DFT results

compound & space group & case & functional & remark & result \\
\hline
Li2HgSiS3Se & Cm & - & DFT (LDA) & - & atomic volume 20 Å3/atom \\
ordered Ti2Te2.5S0.5 & C2/m & at the lattice parameters of Zr4Te5S & DFT (PBEsol) & - & DOS within ~0.2 eV of EF 0.533 states/eV per atom \\
La2MnZnAs2S2 & P-4m2 & ε_biax = -0.5% in the (100) plane & DFT (PBEsol) & - & calculated band gap 0.0 eV \\
C4H9Cl2F3O3PTeSb & P2_1/c & - & SevenNet-l3i5+D3(BJ) (machine-learned potential) & - & minimum optical phonon frequency ω_min at the Γ point (imaginary modes negative) 18.50 cm^-1 \\
Mg6NAsBi2 & Fm-3m & - & hybrid DFT (HSE06) & - & calculated band gap 0.8 eV \\
ordered MgS0.6Se0.4 & Cm & - & SevenNet-0 (machine-learned potential) & without LO-TO splitting & top zone-centre optical mode 323 cm^-1 \\
Ta-Nb compound Ta4Nb5 & I4/mmm & - & SCAN & - & calculated band gap 0.0 eV \\
lanthanum nickel tin oxide (La2NiSnO6) & P4/mmm & at 6 GPa & DFT (PBEsol) & - & DOS within ~0.2 eV of EF 0.159 states/eV per atom; spin polarization P close to the Fermi level 11.92 %; largest on-site spin moment 0.414 Bohr magnetons \\
ordered In0.875Ga0.125Se0.5S0.5 & P3m1 & - & r2SCAN+D3(BJ) & - & electron effective mass 0.19 mₑ \\
C8H4As2 & P2_1/c & at 4 GPa & r2SCAN+D4 & - & electron effective mass 0.57 mₑ \\
Pb3Hg2S4Te & R3m & at 4 GPa & DFT (PBEsol) & - & atomic volume 23 Å3/atom \\
ordered Mg0.5Zn0.5Se & R3m & ε_biax = +2.4% in the (10-10) plane & DFT (PBEsol) & - & atomic volume 25 Å3/atom \\